Computed values

TaMn(110) slab in No. 221, slab thickness = 10.7 Å
functional: DFT-LDA
electronic density of states near the Fermi level (within about 0.2 eV): 0.930 states/eV per atom

TaRh$_2$Al(110) slab in No. 123, slab thickness = 8.1 Å
functional: BEEF-vdW
electronic density of states near the Fermi level (within about 0.2 eV): 0.782 states/eV per atom